First-principles data

Compound; Case; Method; Remark; Cl–Mo nearest-neighbour distance [angstrom]
transition state for diffusion of Cl into the Si-terminated tetragonal MoSi2(112) surface; chlorine coverage 1.2 nm⁻², connecting the most favorable sites at most 2.15 Å and 2.15–4.3 Å beneath the surface; rev-vdW-DF2; the saddle leads to a state with a displaced host atom; 2.27